Computed values

formula, symmetry, case, method, remark, result, measured
monoclinic Au6MnTa, "C2/m, monoclinic", -, r2SCAN, -, longitudinal speed of sound in a polycrystal 3.543 km/s; transverse speed of sound in a polycrystal 1.506 km/s; elastic Debye temperature 196.6 K, -
monoclinic BiInSb2S3Te3, "Cm, monoclinic", Cm order with 100% unlike pairs, vdW-DF-C09, -, calculated band gap 0.39 eV, -
Sn6S2PoTe3, C2/m, +2.25% uniaxial strain along [010], r2SCAN, doubtful, refractive index at 589 nm 4.137, -
monoclinic Pb5SrTe6, "C2/m, monoclinic", -, PET-MAD-S 1.6 (machine-learned potential), -, bulk modulus 39 GPa, -
monoclinic C2H12N12O4, "C2/c, monoclinic", at 3 GPa, r²SCAN+D4, -, calculated smallest direct gap 2.245 eV, -
rhombohedral Bi2Ag3Na3, "R-3m, rhombohedral", -, mBEEF, doubtful: the gap is so narrow that the bands may be inverted, hole mass (harmonic mean over directions) 0.205 m_e, -
monoclinic C6H2F4, "P2_1/c, monoclinic", -, HSE06+D3(BJ), doubtful: it includes the strain energy of another functional's geometry, energy of formation -0.63 eV per atom, -
MnI2, C2/m, -, optB86b-vdW, -, largest spin moment on one atom 4.301 μB, "MnI2 (CdI2 type, P-3m1): ordered moment = 4.6 μB (for Mn, helimagnetic phase)"
trigonal Ni2CoTi3Si3, "P3m1, trigonal", -, SCAN, -, density of states within about 0.2 eV of the Fermi level 0.498 states/eV per atom, -
cubic PdBr2, "Pa-3, cubic", -, WC, -, density of states within about 0.4 eV of the Fermi level 0.602 states/eV per atom, -
trigonal SnAl2CaO6, "P-3m1, trigonal", -, vdW-DF3-opt2, -, volume 11.5 Å³ per atom, -
AuGaSeTe, R3m, -, TASK, -, density of states within about 0.2 eV of the Fermi level 0.597 states/eV per atom, -
tetragonal WTiK2N4, "I-4, tetragonal", -, PBEsol, -, volume 17.2 Å³ per atom, -
orthorhombic NiPtFeMn, "Pmmm, orthorhombic", at 3 GPa, TPSS, -, volume 12.4 Å³ per atom, -
trigonal Ti2NaCl6, "P-31m, trigonal", -, r2SCAN, -, largest spin moment on one atom 1.248 μB, -
monoclinic Cu2PtPdO4, "P2/m, monoclinic", -, PBEsol+DMFT, -, largest lasting moment of a d shell in the paramagnet 0.566 μB; largest instantaneous moment of a d shell 0.971 μB; mass enhancement of the quasiparticles 2.065, -